First-principles data

Bi5Fe2O12 in C2/m, #12
functional: r²SCAN+U
shear modulus: 42 GPa
Young's modulus: 114 GPa

CoV in Pm-3m, #221
functional: r2SCAN
shear modulus: 105 GPa
Young's modulus: 270 GPa